Computed values

Cs2NaNbSe4 (space group I-42m) by DFT-PBEsol → volume 33.8 Å³ per atom